Calculations on amorphous Si63Ca14Zn12B11 oxide with r²SCAN+rVV10 (remark: a learned potential made the glass) yield a harmonic lattice specific heat C<sub>V</sub> at 100 K of 0.279 J g⁻¹ K⁻¹, a harmonic lattice specific heat C<sub>V</sub> at 150 K of 0.419 J g⁻¹ K⁻¹, a harmonic lattice specific heat C<sub>V</sub> at 200 K of 0.532 J g⁻¹ K⁻¹, a harmonic lattice specific heat C<sub>V</sub> at 250 K of 0.626 J g⁻¹ K⁻¹, a harmonic lattice specific heat C<sub>V</sub> at 300 K of 0.703 J g⁻¹ K⁻¹ and a harmonic lattice specific heat C<sub>V</sub> at 400 K of 0.821 J g⁻¹ K⁻¹.

With r²SCAN+rVV10, we obtain for amorphous Zn35Si30W20Sn15 oxide (remark: a learned potential made the glass) a harmonic lattice specific heat C<sub>V</sub> at 500 K of 0.525 J g⁻¹ K⁻¹ and a harmonic lattice specific heat C<sub>V</sub> at 600 K of 0.548 J g⁻¹ K⁻¹.

Calculations on a-Ge<sub>15</sub>Te<sub>50</sub>S<sub>35</sub> with r²SCAN+rVV10 (remark: a learned potential made the glass; the alloy has partly unmixed) yield a harmonic lattice specific heat C<sub>V</sub> at 500 K of 0.283 J g⁻¹ K⁻¹ and a harmonic lattice specific heat C<sub>V</sub> at 600 K of 0.285 J g⁻¹ K⁻¹.

With DFT-r2SCAN, we obtain for amorphous Fe<sub>62</sub>B<sub>17</sub>Co<sub>14</sub>Ni<sub>7</sub> alloy (remark: a learned potential made the glass) a harmonic lattice specific heat C<sub>V</sub> at 500 K of 0.481 J g⁻¹ K⁻¹ and a harmonic lattice specific heat C<sub>V</sub> at 600 K of 0.489 J g⁻¹ K⁻¹.